Simulation summary

Formula  Case  Theory  Remark  0 K thermochemical threshold energy [eV]
gas-phase EI fragmentation TeCl3 + e⁻ → [TeCl2]⁺ + Cl + 2e⁻  -  ωB97M-V//ωB97X-D3(BJ)  not checked against measurements  10.35
production of SiH3⁻ plus Co(CO)2 by dissociative attachment of a free electron to vapor-phase Co(SiH3)(CO)2  -  PBE0-D3(BJ)//ωB97X-D3(BJ)  not checked against measurements; the double hybrid and the other functionals disagree; a ground state's spin is unsure  0.61
gas-phase dissociative ionization e⁻ + Si(NMe2)3(OiPr) → Si(NMe2)3⁺ + OiPr + 2 e⁻  -  PBE0-D3(BJ)//ωB97X-D3(BJ)  not checked against measurements  9.96
gas-phase DEA pathway of H3PO4 with PO(OH)2⁻ as the ionic fragment and OH as the neutral fragment  parent molecule: phosphoric acid  r2SCAN-D4//ωB97X-D3(BJ)  not checked against measurements  2.77